First-principles data

With mBEEF, we obtain for FeMnCs$_2$C$_6$N$_6$ [Fm-3m] a net magnetization of 0.31 Bohr magnetons per atom.
With r2SCAN-L, we obtain for Al$_2$In$_3$P$_5$ [R3m] a median energy of optical excitations of 4.505 eV.
With r2SCAN+D3(BJ), we obtain for AuSe$_2$Br$_6$ [P-1] (at 2 GPa) (remark: doubtful) a first-shell Br bond distance (max.) of 2.561 angstrom.
With DFT-r2SCAN, we obtain for TaScC$_2$ [Pmmn] (-3% uniaxial strain along [100], other dimensions held) a ⟨d$_{NN}$⟩ of 2.201 angstrom, a shortest bond length from Sc to its first coordination sphere of 2.266 angstrom and a first-shell Sc bond distance (max.) of 2.316 angstrom.
With DFT-PBEsol, we obtain for BeCd$_2$Mg$_3$Se$_6$ [P3m1] an E$_{form}$ of -0.86 eV per atom.
Calculations on B$_3$Al$_5$Sb$_7$As [R3m] with DFT-r2SCAN yield a ρ of 4.646 g/cc, a ⟨d$_{NN}$⟩ of 2.429 angstrom, a lattice constant a of 4.077 angstrom, a length of lattice vector c of 81.54 angstrom and a ⟨d⟩ from the B site to its 4 NNs of 2.417 angstrom.
With DFT-HSE06, we obtain for Pd$_2$EuSi$_2$ [P4/nmm] a near-Fermi-level density of states (DOS, window half-width ≈ 0.2 eV) of 0.396 states/eV per atom, a spin polarisation in the vicinity of the Fermi level of 5.91 % and a max. atomic spin moment m$_s$ of 6.920 μ_B.
Calculations on LaTiP2 [R-3m] with SCAN+rVV10 yield a calculated band-gap energy of 0.00 eV.
Calculations on C10H10Br4 [P21/c] (at 4 GPa) with PBEsol+D3(BJ) yield a calculated band-gap energy of 2.49 eV.
With DFT-r2SCAN, we obtain for Cu$_2$Pd$_6$B [Fm-3m] (+2% biaxial strain in the (001) plane) (remark: doubtful) a strain energy of 3.901 meV atom⁻¹.
With CHGNet 0.3.0 (machine-learned potential), we obtain for CaAg2 [Imma] (+2% biaxial strain in the (001) plane) a strain energy of 1.512 meV atom⁻¹ and an average in-plane stress (tensile positive) of 0.484 GPa.
With TM, we obtain for SnInAu$_2$ [P4/mmm] (on the lattice of Au2AgSn) (remark: doubtful) an average Fermi velocity of 8.983 10⁵ m/s.